Formula & Space group & Case & Theory & Remark & Result \\
\hline
GaN & - & H–B complex (H_i–B_Ga), charge +1, atom: N with 1 H at 1.01 Å and 3 Ga at 1.94 to 1.95 Å, 1.0 Å from the defect & PBEsol ΔSCF on r2SCAN geometries & such values missed their lab check & N 1s core-level shift (CLS) referenced to the ideal bulk crystal 0.94 eV \\
β-Si3N4(0001) with 6.0 NH2 and 6.0 NH per nm² & - & O atom (in C3H9HfO3; bonded to C and Hf; one of 3 alike) of the adsorbed product of the step N-H* + Hf(OMe)4 → N-Hf(OMe)3* + MeOH, coverage 0.67 per nm² & r2SCAN on r2SCAN+rVV10 geometries & the product may have lower forms & Bader effective charge of oxygen in the ground state -1.24 e; atoms-in-molecules (AIM) charge on O with the core vacancy present and its charge counted -0.72 e; Bader electrons gained by the adsorbate upon core-hole creation (overestimates the charge transfer) 0.19; range (max − min) of O 1s shifts over like atoms in the initial-state approximation 0.26 eV \\
ferroelectric orthorhombic HfO2 & - & substitutional Lu impurity at the Hf site (LuHf), net spin 2 μB at charge +1 and 1 μB at charge 0 & DD-r2SCAN & the same atoms are lower as another defect & configuration coordinate displacement ΔQ for the +1/0 transition 3.40 amu^½ Å; largest single-atom relaxation between charge states +1 and 0 0.15 Å \\
gaseous SiH2(nBu) & - & name: butyldihydridosilicon & binary-encounter-Bethe (BEB) theory on Hartree-Fock orbitals with an ωB97M-V threshold & not checked against measurements & peak electron-impact total ionization cross section (TICS) 14.8 Å²; incident electron energy at maximum ionization cross section 70 eV \\
MoH2Cp adsorbed on Mo(321) & - & - & rev-vdW-DF2 & this method missed its lab check & formation energy w.r.t. Mo(s) + CH4(g) + H2(g) 2.45 eV \\
gaseous Hf(EtCp)(NMe2)3⁺ & - & doublet, cation of: tris(dimethylamido)(ethylcyclopentadienyl)hafnium & ωB97X-D3(BJ) & - & lowest spin population (Hirshfeld) on an individual dimethylamide ligand 0.01; maximum Hirshfeld spin population on a single dimethylamido ligand 0.91 \\
polar orthorhombic HfO2 with Sn substituting for 6.25% of the cations & - & (111) film at +2% biaxial strain, one quasi-random Hf30Sn2O64 cell, single domain, axis 1 the long one and 3 along the polarization as counted from fluorite & r2SCAN+rVV10 & not checked against measurements & elastic stiffness constant C44 91 GPa; elastic stiffness constant C55 67 GPa; elastic stiffness constant C66 118 GPa \\
perovskite CaTiO3 supercell of 8 formula units with 1 Ti replaced by Y and another 1 by Nb & - & lowest arrangement found, stress-free, space group P1, pseudocubic axes a ≤ b ≤ c & PBEsol & the same calculation in PBEsol on the r2SCAN+rVV10 structure missed its lab check & optical dielectric constant along the a axis 5.63; ε^∞_bb 5.60; ε^∞_cc 5.44 \\
α-cristobalite SiO2(101) with 4.9 single silanols per nm² & - & reaction O-WCl4* + H2O → O-WCl3(OH)* + HCl (co-reactant's ligand exchange; following O-H* + WCl5 → O-WCl4* + HCl; the grafted W is bonded to one O and one OH of the surface), 1.63 nm² cell & transition-state theory on HSE06-D3(BJ)//r2SCAN+rVV10 with a ωB97M-V cluster correction & r2SCAN+rVV10 missed its lab check on barriers; the products lie above the transition state; the saddle may be that of another motion & log10 of the reaction rate per free site in s⁻¹ from the gas at 1 Torr and 400 °C 4.2; log10 of the rate coefficient in s⁻¹ for crossing the barrier out of the adsorbed state at 100 °C -0.5; log10 of the rate coefficient in s⁻¹ for crossing the barrier out of the adsorbed state at 200 °C 2.4; log10 of the rate coefficient in s⁻¹ for crossing the barrier out of the adsorbed state at 300 °C 4.3; log10 of the rate coefficient in s⁻¹ for crossing the barrier out of the adsorbed state at 400 °C 5.7 \\
a shorted capacitor of tetragonal (P4mm) BaTiO3 (001) between RuO2-ended SrRuO3(001) electrodes & - & 9 cation planes thick, ending in BaO, cubic perovskite SrRuO3 strained to fit the film, abrupt single-domain model, polarity named as it started & spin-polarized r2SCAN+rVV10 on geometries relaxed without spin & the same calculation in HSE06 missed its lab check; the film is so thin that its interfaces distort its middle; the film lost most of its polarization as it relaxed & φBn at the interface where P points from the electrode into the film 0.64 eV; electron SBH at the interface on the head side of the polarization vector 0.58 eV; hole Schottky barrier height with polarization pointing away from the interface 1.54 eV; hole barrier Φh at the interface with positive bound polarization charge 1.60 eV \\
C–H cleavage step CH(a) → C(a) + H(a) on the Ir(111) facet precovered by CH at a surface density of 7.8 per nm² & - & 1.03 nm² cell & harmonic transition-state theory on r2SCAN+rVV10//rev-vdW-DF2 & the same calculation in rev-vdW-DF2 missed its lab check on clean surfaces' barriers & log10 kf(200 °C) in s⁻¹ 1.1; log10 kf(300 °C) in s⁻¹ 3.2; log10 kf(400 °C) in s⁻¹ 4.8; lg(k_rev/s⁻¹) at 300 °C, site-normalised, unit coverages 9.0 \\
indium zinc oxide (amorphous, 1 In per 1 Zn) & - & O atom (bonded to 2 In and 2 Zn at 1.95 to 2.22 Å), defect-free, quenched sample 1 & LAK on r2SCAN geometries & such values missed their lab check; a learned potential made the glass & electric quadrupole coupling constant C_Q of the O-17 nucleus 2.67 MHz \\
P21/c-phase HfO2 with 3.12% of cation sites La, 3.12% of cation sites Sc and 1.56% of O sites vacant to compensate charge & - & stress-free, one quasi-random Hf30LaScO63 cell & HSE06 & - & mean static dielectric constant at fixed strain 17.5; smallest principal component of the clamped static dielectric tensor 15.0; intermediate principal static dielectric constant at constant strain 18.1; highest principal static relative permittivity at constant strain 19.2 \\
the first transition state in the aqueous cleavage of the Si-N bond of Si(NH2)3-NHSi(CH3)3 (a cluster model of SiCN) by OH⁻ & - & 3 further explicit waters, etchant at 1 mol/L, associative path; at this point: Si-O forms & ωB97M-V/SMD//B3LYP-D4 & - & Si-N WBO (bond to leaving group) 0.73; central Si atomic charge (IAO) 1.69 e; charge of the departing N atom in the intrinsic atomic orbital basis -1.15 e; Wiberg bond index (WBI) for the incipient Si–O bond 0.21 \\
CH3NH2* on Si-terminated C54-TiSi2(111) & - & - & detailed balance with unit sticking on rev-vdW-DF2 & this method missed its lab check on binding energies & log10(kd/s⁻¹) for desorption at 200 °C 8.8; log10(kd/s⁻¹) for desorption at 300 °C 10.1; log10(kd/s⁻¹) for desorption at 400 °C 11.1 \\
gas-phase dissociation Ru(EtCp)(CO)2 → Ru(CO)2 + EtCp & - & - & B2GP-PLYP-D3(BJ)//ωB97X-D3(BJ) & not checked against measurements & energy required to break the bond at T = 0 K 4.22 eV \\
tetragonal HfSiO4 & No. 141 & O vacancy (VO), net spin 0 μB at charge 0 and 1 μB at charge -1 & DD-r2SCAN & one charge is never the lowest (negative U); such values missed their lab check & vertical emission energy for radiative electron capture at charge state 0 0.38 eV; vertical excitation energy from the defect level to the CBM, initial charge state -1 3.14 eV; vertical emission energy for recombination of a valence band hole with the defect in charge state -1 5.44 eV; optical ionization energy (vertical) for hole detrapping from charge 0 8.20 eV \\
5-layer stack of WS2 in AbA BcB CaC AbA BaB stacking & - & sites lettered from the bottom, anions in capitals & rev-vdW-DF2 & not checked against measurements & unit-cell parameter frozen at the single-layer value 3.170 Å; interlayer binding energy per interface 22.63 meV/Å²; electrostatic potential offset between vacuum plateaus (top minus bottom) -183.4 mV; P_2D (out of plane, positive upward) -1.624 pC/m \\
amorphous oxide with a metal composition of In:Ga:Zn = 3:1:2 & - & Ga atom (bonded to 4 O; 3.79 Å from the defect) at interstitial H (charge -1; as H on metal; nearest metals Zn at 1.7 Å, Zn at 1.7 Å, In at 3.0 Å, In at 3.2 Å and Ga at 3.3 Å) & r2SCAN & not checked against measurements; a learned potential made the glass; the structure isn't a minimum in HSE06; usually not the lowest form at this charge; includes a lasting rearrangement of the glass; without the cell's charged background, about 0.2 eV higher per unit of positive charge; with the core hole its sign may differ & ΔEB(Ga 1s, initial state) with respect to the pristine-film Ga average 0.16 eV; initial-state Ga 1s core-level binding energy shift relative to the same atom in the defect-free structure 0.04 eV \\
InGaZnO4 & P2/m & interstitial H next to interstitial O, Ga and Zn ordered in rows, charge -1, C1 but nearly Cs symmetry, local vibrational mode: the highest of 4 found about its light atoms, mainly a stretch of O-H & PBEsol at r2SCAN's lattice & the defect has a further local mode, which wasn't calculated & harmonic frequency 3592 cm⁻¹ \\
isolated Ru atom on suspended defect-free single-layer h-BN, strained 6% biaxially in tension & - & where it lands, in a periodic sheet of 72 atoms & r2SCAN+rVV10 & - & top filled electronic level, measured from the vacuum level on the side where the atom sits -4.43 eV; E_LUMO − E_vac (atom side) -2.85 eV \\
bare a-Al2O3 & - & reaction SiMe3(NMe2) → SiMe3* + NMe2* (dissociative adsorption), 1.11 nm² cell & r2SCAN+rVV10 & one patch of a glass that a learned potential made & TS bond length of the new Si-O bond 1.88 Å; TS bond length of the new N-Al bond 1.88 Å; saddle-point distance R(Si···N) of the bond broken in the reaction 2.09 Å \\
bare TiN(100) & - & reaction MoCl5 → MoCl4* + Cl* at a full inhibitor layer of benzotriazole (bound by benzotriazole → C6H4N3* + ½ H2; 5.0 per nm²), 1.78 nm² cell & r2SCAN+rVV10 & not checked against measurements; from a constrained structure, not a true saddle; its electronic state is in doubt; the adsorbed precursor is ionized, so this holds only at about one per cell & activation barrier from the adsorbed state 4.54 eV \\
gas-phase ion-pair formation e⁻ + Hnacnac → CH3NC(CH3)CHC(CH3)NH⁺ (rearranged) + CH3⁻ + e⁻ & - & parent molecule: N,N'-dimethyl-2,4-pentanediimine (enamine) & PBE0-D3(BJ)//ωB97X-D3(BJ) & not checked against measurements & 0 K thermochemical limit for the reaction 7.78 eV \\